Calculated properties

Q: What does HSEsol give for Al2 Ba1 Mg5 in Immm?
A: The near-Fermi-level density of states (DOS, window half-width ≈ 0.4 eV) is 0.359 states/eV per atom.